SiH₃SiH₂ on N(CH₃)₂-covered, Si-terminated NbSi₂(101̄2) (N(CH₃)₂ coverage 3.9 nm⁻²), supercell area of 1.53 nm² | r2SCAN+rVV10//rev-vdW-DF2 (remark: the same calculation in rev-vdW-DF2 missed its lab check on clean surfaces; the surface itself rearranges; the layer rearranges into a higher form than its reference, and a lower one may exist; an adsorbed state may be short-lived) | formation energy referenced to gas-phase SiH₄ and H₂ -0.99 eV | shift in adsorption energy vs. the clean surface (positive if weaker) 0.54 eV
reaction Ni(tmeda)Cl2* → Ni(tmeda)Cl* + Cl* on Al/Ni-terminated NiAl(110) precovered with 6.1 Cl per nm², 1.64 nm² cell, tmeda: tetramethylethylenediamine | harmonic transition-state theory on RPBE//rev-vdW-DF2 (remark: the barrier may be too high, as the path starts above the reactants' lowest state; the layer rearranges into a higher form than its reference, and a lower one may exist; the search may have missed a lower arrangement of the layer; any barrier to entering the layer is left out; no saddle was found on the path; may be too fast, as any rise to the separated fragments isn't counted; may be bound too weakly, as this method favours another spin) | common logarithm of the reaction probability per surface collision from the gas phase at 300 °C, layer blocking not included -16.3
protolytic elimination of HCl from PtCl₂(CO)₂ + CH₃CH₂OH to form Pt(CH₃CH₂O)Cl(CO)₂ in the gas phase | PW6B95-D3(BJ)//ωB97X-D3(BJ) (remark: the same calculation in ωB97M-V missed its lab check on activation energies) | ΔH‡ (298 K, singlet path, vs. separated reactants) 91.0 kJ mol⁻¹
borophosphosilicate glass with three B and two P to 14 Si (modelled as Si28B6P4O75), reaction Si-O + H2S → Si-SH + H-O of one molecule with one Si-O bond, at one 1.6 Å bond picked for a low product, with the attacked Si bonded to 4 O, and the leaving O to 1 B and 1 Si at an angle of 140° to the bond | r2SCAN on r2SCAN+rVV10 geometries (remark: the same calculation in r2SCAN+rVV10 missed its lab check on reaction energies; the glass is a bond-switching model) | net reaction energy E_rxn (reference: molecule in vacuum and empty glass matrix, negative values favorable) 0.40 eV
Ru (space group P63/mmc), free-standing 0.68 nm thick (11-20) film, 5 atomic layers, with 5 O atoms/nm² adsorbed in an ordered layer on the top face, 300 K, current along [1-100] | r2SCAN meta-GGA (remark: not checked against measurements; magnetic here, unlike the bulk, perhaps spuriously; functionals differ widely on its moments) | ballistic-limit G/W 4.08 G₀/nm | ballistic conductance per unit area 0.467 ×10¹⁵ S/m² | ballistic G/A as a fraction of the bulk value 0.332 | relative conductivity σ/σ_bulk (constant-τ approximation, same τ for both) 0.0832 | majority-spin fraction of the ballistic conductance 52 % | ballistic conductance relative to the clean film along the same crystal direction 0.673
initially bare hexagonal La2O3(0001), after adsorbing 5.8 HF per nm², 1.20 nm² cell | r2SCAN+rVV10 (remark: a rebuilt layer, which a real surface needn't reach) | ⟨q_Bader⟩, added H, CN_O = 1 0.53 e | average H-O distance for added H with 1 bonded O neighbors 0.961 Å
gas-phase silyl group transfer between CrO₂Cl₂ and Si₂Cl₆ producing CrO₂(SiCl₃)Cl and SiCl₄ | r2SCAN-D4//ωB97X-D3(BJ) (remark: not checked against measurements; a species has a lower, rearranged form) | molar reaction enthalpy Δ_rH at T = 298 K -15.4 kJ mol⁻¹
hexagonal TaN (space group P6̄2m, no. 189), Os-for-Ta substitution (OsTa), most favorable crystallographically distinct site | RPBE on r2SCAN geometries (remark: not checked against measurements; may not be converged with the cell's size) | heat of solution of osmium (references: bulk Os and bulk Ta) 3.85 eV